Simulation summary

We ran PET-OMAD-S (machine-learned potential) on GaAl3B2As6 [No. 156] (remark: without LO-TO splitting) and found that its maximum zone-center phonon frequency (no LO-TO splitting) is 641 1/cm.